Computed values

We ran SevenNet-0 (machine-learned potential) on Ba3In2Sb4 (space group C2/m) and found that its ΔH_f is -0.79 eV atom⁻¹.
We ran DFT-LDA on the In-Sn compound InSn4 (space group Ccce) and found that its ΔH_f is 0.05 eV atom⁻¹.